Pr<sub>2</sub>TmCuS<sub>5</sub> (Cmc2<sub>1</sub>, no. 36)
functional: r2SCAN meta-GGA
volume: 21.4 Å³ per atom

cobalt(II) aluminate spinel
functional: r2SCAN+U
volume: 9.5 Å³ per atom